First-principles data

H2O adsorbed on the Mo(321) surface precovered with 6.3 × 10^14 I atoms/cm², 1.11 nm² cell | rev-vdW-DF2 | total net Bader charge summed over the adsorbate atoms: -0.01 e | Δφ on adsorption: -0.15 eV | highest adsorbate normal-mode frequency (harmonic approximation): 3584 1/cm
AlH(CH3)2 adsorbed on Al-terminated RuAl(100) precovered with 2.5 ethylcyclopentadienyl (EtCp) per nm², 1.61 nm² cell | rev-vdW-DF2 (remark: the layer rearranges into a higher form than its reference, and a lower one may exist; the search may have missed a lower arrangement of the layer) | total net Bader charge summed over the adsorbate atoms: -0.32 e | Δφ on adsorption: 0.11 eV | highest adsorbate normal-mode frequency (harmonic approximation): 3024 1/cm
SiCl on Si-terminated Mo3Si(110) with 14.8 preadsorbed Si atoms per nm², 1.35 nm² cell | rev-vdW-DF2 (remark: the layer has a lower arrangement that the search missed) | total net Bader charge summed over the adsorbate atoms: -0.13 e | Δφ on adsorption: 0.06 eV | highest adsorbate normal-mode frequency (harmonic approximation): 508 1/cm
CH2CH2I adsorbed on Ru(0001) precovered with 9.8 CO per nm², 1.02 nm² cell | rev-vdW-DF2 (remark: an adsorbed state may be short-lived) | total net Bader charge summed over the adsorbate atoms: 0.15 e | Δφ on adsorption: -0.79 eV | highest adsorbate normal-mode frequency (harmonic approximation): 3075 1/cm
Si3H8 on N(CH3)2-precovered (4.0 nm⁻²) Si-terminated tetragonal WSi2(112), 1.24 nm² cell | rev-vdW-DF2 | total net Bader charge summed over the adsorbate atoms: 0.00 e | Δφ on adsorption: 0.11 eV | highest adsorbate normal-mode frequency (harmonic approximation): 2156 1/cm
HI adsorbate on Ir(111) with an existing adlayer of 1.9 C5H4Me per nm², 1.61 nm² cell | rev-vdW-DF2 | total net Bader charge summed over the adsorbate atoms: 0.14 e | Δφ on adsorption: -0.20 eV | highest adsorbate normal-mode frequency (harmonic approximation): 1879 1/cm
SiH3SiH2SiH2 adsorbed on Si-terminated CoSi2(111) precovered with 3.4 ethylcyclopentadienyl (EtCp) per nm², 1.49 nm² cell | rev-vdW-DF2 (remark: the layer has a lower arrangement that the search missed) | total net Bader charge summed over the adsorbate atoms: -0.10 e | Δφ on adsorption: 0.22 eV | highest adsorbate normal-mode frequency (harmonic approximation): 2155 1/cm
RhF6 on the Al/Rh-terminated (110) surface of RhAl at an initial CH3 coverage of 5.9 nm⁻², 1.01 nm² cell | rev-vdW-DF2 (remark: a pose with a barely broken bond is lower; an adsorbed state may be short-lived; it may split as it lands) | total net Bader charge summed over the adsorbate atoms: -2.54 e | Δφ on adsorption: 1.61 eV | highest adsorbate normal-mode frequency (harmonic approximation): 604 1/cm
SiHI3 adsorbed on Ni-terminated δ-Ni2Si(100) (axes b < a < c) precovered with 2.9 PF3 per nm², 1.05 nm² cell | rev-vdW-DF2 (remark: the layer rearranges into a higher form than its reference, and a lower one may exist; an adsorbate has partly split; an adsorbed state may be short-lived) | total net Bader charge summed over the adsorbate atoms: 0.08 e | Δφ on adsorption: -0.38 eV | highest adsorbate normal-mode frequency (harmonic approximation): 1651 1/cm
SiH2I on TaSi2(10-12) with Si termination and an I precoverage of 6.5 per nm², 1.53 nm² cell | rev-vdW-DF2 (remark: the surface itself rearranges; the layer rearranges into a higher form than its reference, and a lower one may exist; the search may have missed a lower arrangement of the layer) | total net Bader charge summed over the adsorbate atoms: -0.13 e | Δφ on adsorption: -0.09 eV | highest adsorbate normal-mode frequency (harmonic approximation): 2182 1/cm